compound, symmetry, case, method, remark, result
Y3Cu2Pd2Ga4, Cm, (001) in-plane biaxial strain of +4.5%, MS0, -, density of states within about 0.4 eV of the Fermi energy 0.552 states/eV per atom
CoRhCl6, R-3, at 6 gigapascals, DFT (PBEsol), doubtful, volume 16.7 Å3/atom
W2Mo2CrC5, Amm2, (001) in-plane biaxial strain of -3%, r2SCAN meta-GGA, -, maximum first-shell bond length around carbon 2.185 Å; lattice strain perpendicular to the (001) planes 1.894 %
MgMn2Hg2Te5, Imm2, lattice fixed to that of MgCd2Hg2Te5, r2SCAN meta-GGA, -, mean nearest-neighbor separation 2.814 Å; mean bond length between the Mn site and its 4 nearest neighbours 2.788 Å